[GGA-PBEsol] CoSb2-type IrN₂, -2.4% [010] uniaxial strain: lowest Γ-point phonon frequency excluding acoustic modes (imaginary reported as negative) = 178.8 cm^-1